Simulation summary

the gas-phase dissociative electron attachment e⁻ + MoCl5(OH) → MoCl4(OH) + Cl⁻; CCSD(T)//ωB97X-D3(BJ) (remark: not checked against measurements; some of this molecule's thresholds have a large triples correction); thermochemical threshold E_th(0 K) -2.21 eV
gas-phase dissociative electron attachment e⁻ + PtCl2(tmeda) → PtCl(tmeda)⁻ (rearranged) + Cl, tmeda: tetramethylethylenediamine; ωB97M-V//ωB97X-D3(BJ) (remark: not checked against measurements); thermochemical threshold E_th(0 K) 3.09 eV
gas-phase dissociative ionization e⁻ + CrCpF → CrF + Cp⁺ + 2 e⁻; r²SCAN-D4//ωB97X-D3(BJ) (remark: not checked against measurements); thermochemical threshold E_th(0 K) 11.18 eV
the gas-phase ion-pair formation e⁻ + ZrH(vinyl)3 → Zr(vinyl)3⁺ (rearranged) + H⁻ + e⁻; PBE0-D3(BJ)//ωB97X-D3(BJ) (remark: not checked against measurements); thermochemical threshold E_th(0 K) 7.73 eV
gas-phase dissociative electron attachment e⁻ + Nb(SiMe3)F4 → NbF4 + SiMe3⁻; PBE0-D3(BJ)//ωB97X-D3(BJ) (remark: not checked against measurements); thermochemical threshold E_th(0 K) 1.23 eV
gas-phase ion-pair formation e⁻ + Cu(acac)(PMe3) → Cu(PMe3)⁺ + acac⁻ + e⁻, acac: acetylacetonato; r²SCAN-D4//ωB97X-D3(BJ) (remark: not checked against measurements); thermochemical threshold E_th(0 K) 7.01 eV
gas-phase ion-pair formation e⁻ + ZrCl3(dmae) → ZrCl3⁻ + dmae⁺ (rearranged) + e⁻, dmae: 2-dimethylaminoethoxo; ωB97M-V//ωB97X-D3(BJ) (remark: not checked against measurements; a ground state's spin is unsure); thermochemical threshold E_th(0 K) 8.87 eV
gas-phase ion-pair formation e⁻ + Ge(NH2)(dmamp) → Ge(NH2)⁻ + dmamp⁺ (rearranged) + e⁻, dmamp: 1-dimethylamino-2-methyl-2-propoxo; ωB97M-V//ωB97X-D3(BJ) (remark: not checked against measurements); thermochemical threshold E_th(0 K) 8.62 eV
gas-phase dissociative electron attachment e⁻ + Hf(SiCl3)(NMe2)3 → Hf(SiCl3)(NMe2)2⁻ + NMe2; ωB97M-V//ωB97X-D3(BJ) (remark: not checked against measurements; a ground state's spin is unsure); thermochemical threshold E_th(0 K) 3.49 eV
Y(OAc)2⁻ + OAc channel of dissociative attachment to Y(OAc)3 in the gas phase; PBE0-D3(BJ)//ωB97X-D3(BJ) (remark: not checked against measurements); thermochemical threshold E_th(0 K) 5.56 eV
dissociative electron attachment to gas-phase NbCl5(C2H4) yielding Cl⁻ and NbCl4(C2H4); r²SCAN-D4//ωB97X-D3(BJ) (remark: not checked against measurements); thermochemical threshold E_th(0 K) -0.55 eV
DD process e⁻ + NbF5(NC5H5) → NbF4(NC5H5)⁺ + F⁻ + e⁻ in the gas phase, py: pyridine; r²SCAN-D4//ωB97X-D3(BJ) (remark: not checked against measurements); thermochemical threshold E_th(0 K) 8.87 eV
gas-phase dissociative electron attachment e⁻ + Co(NH2)(chd) → Co(chd)⁻ + NH2, chd: 1,3-cyclohexadiene; CCSD(T)//ωB97X-D3(BJ) (remark: not checked against measurements; a ground state's spin is unsure; spin-contaminated); thermochemical threshold E_th(0 K) 3.04 eV
gas-phase dissociative ionization e⁻ + PCl2(hmds) → PCl(hmds) + Cl⁺ + 2 e⁻, hmds: bis(trimethylsilyl)amido; B2GP-PLYP-D3(BJ)//ωB97X-D3(BJ) (remark: not checked against measurements); thermochemical threshold E_th(0 K) 16.20 eV
PF3⁺ + W(PF3)3 + 2e⁻ fragmentation channel of gas-phase W(PF3)4 under electron impact; B2GP-PLYP-D3(BJ)//ωB97X-D3(BJ) (remark: not checked against measurements); thermochemical threshold E_th(0 K) 13.20 eV
gas-phase dissociative ionization e⁻ + SbCl3(OMe2) → SbCl3 + Me2O⁺ + 2 e⁻; ωB97M-V//ωB97X-D3(BJ) (remark: not checked against measurements); thermochemical threshold E_th(0 K) 10.14 eV
gas-phase dissociative electron attachment e⁻ + SeMe(NHtBu) → Se(NHtBu)⁻ + CH3; CCSD(T)//ωB97X-D3(BJ) (remark: not checked against measurements); thermochemical threshold E_th(0 K) 0.83 eV
gas-phase dissociative electron attachment e⁻ + Cu(MeCp)2 → Cu(MeCp) + MeCp⁻; ωB97M-V//ωB97X-D3(BJ) (remark: not checked against measurements); thermochemical threshold E_th(0 K) 0.37 eV
gas-phase dissociative ionization e⁻ + CoCp(NMe3) → Co(NMe3) + Cp⁺ + 2 e⁻; ωB97M-V//ωB97X-D3(BJ) (remark: not checked against measurements); thermochemical threshold E_th(0 K) 11.80 eV
gas-phase dissociative electron attachment e⁻ + SbMe2(NHtBu) → SbMe(NHtBu) + CH3⁻; B2GP-PLYP-D3(BJ)//ωB97X-D3(BJ) (remark: not checked against measurements); thermochemical threshold E_th(0 K) 2.42 eV
gas-phase ion-pair formation e⁻ + SiMe3(tBu) → SiMe3⁻ + tBu⁺ + e⁻; CCSD(T)//ωB97X-D3(BJ) (remark: not checked against measurements); thermochemical threshold E_th(0 K) 9.49 eV
gas-phase electron-impact dissociative ionization of MoO2Cl2·THF to neutral MoO2Cl·THF + Cl⁺, with 2 electrons outgoing, thf: tetrahydrofuran; r²SCAN-D4//ωB97X-D3(BJ) (remark: not checked against measurements); thermochemical threshold E_th(0 K) 16.65 eV
NbCl5⁻ + NH3 channel of dissociative attachment to NbCl5(NH3) in the gas phase; CCSD(T)//ωB97X-D3(BJ) (remark: not checked against measurements); thermochemical threshold E_th(0 K) -2.12 eV
the gas-phase dissociative ionization e⁻ + Pt(CO)2(NCMe) → Pt(CO)(NCMe)⁺ + CO + 2 e⁻, NCMe: acetonitrile; ωB97M-V//ωB97X-D3(BJ) (remark: not checked against measurements); thermochemical threshold E_th(0 K) 8.19 eV